DFT results

With HSE, we obtain for the neutral point defect Sr_Bi (4-fold site) in triclinic SrPd₂Bi₂ (space group P1̄) (30 atoms per supercell, pure elements as reference) (remark: doubtful: it includes the strain energy of another functional's geometry) a defect formation enthalpy ΔH_f of -0.3 eV.